At the r2SCAN level, a Ga atom (bonded to 5 O; 2.34 Å from the defect) at interstitial H (charge +1; as a hydroxyl; nearest metals Ga at 2.3 Å, In at 2.6 Å, Ga at 2.6 Å, Zn at 2.7 Å and Ga at 2.9 Å) in am-InGaZnO$_4$ (remark: not checked against measurements; a learned potential made the glass; without the cell's charged background, about 0.2 eV higher per unit of positive charge; with the core hole its sign may differ) shows an initial-state Ga 1s core-level shift (CLS) from the mean Ga binding energy in the defect-free film of 0.13 eV and a change in the atom's initial-state Ga 1s binding energy on introducing the defect of 0.35 eV. At the r2SCAN level, an In atom (bonded to 5 O; to 6 O without the defect; 2.38 Å from the defect) at an O vacancy (charge 0; the missing O was bonded to 4 In; nearest metals In at 2.2 Å, In at 2.2 Å, In at 2.4 Å, In at 2.4 Å and In at 3.1 Å) in amorphous In-Ga-Zn oxide (In:Ga:Zn = 4:2:3) (remark: such values missed their lab check, which had only other elements; a learned potential made the glass) shows a QCC C_Q for In-115 of 181 MHz and a η (EFG) of 0.49. According to transition-state theory on RPBE//r2SCAN+rVV10, the reaction Si3H8(g) + H* → SiH3* + Si2H6(g) (exchange with a surface group; the molecule's Si atom gives one of its own H atoms to the leaving group, and takes the surface's) at a surface Si atom on H-terminated Si(111) (A = 1.15 nm² per surface cell) (remark: not checked against measurements; a higher saddle may lie on the way) has a log10 of the reaction rate per free site in s⁻¹ from the gas at 1 Torr and 400 °C of -14.2, a log10 of the reaction rate per free site in s⁻¹ from the gas at 1 Torr and 600 °C of -10.5, a log10 of the reaction rate per free site in s⁻¹ from the gas at 1 Torr and 800 °C of -8.2 and a log10 of the reaction rate per free site in s⁻¹ from the gas at 1 Torr and 1000 °C of -6.5. At the PBEsol ΔSCF on r2SCAN+rVV10 geometries level, a C atom (bonded to 2 H, C and S) of intact adsorbed EtSH on bare NiSi (010) substrate (Pnma axes, b < a, c) (at a coverage of 0.89/nm²) (remark: its lab check passed, but had no case like this; the thin slab distorts; the surface is metastable, as it has a lower form; at best metastable, as a reacted form is lower) shows a C 1s BE (vs. E$_F$, one-point calibration to experiment) of 285.52 eV.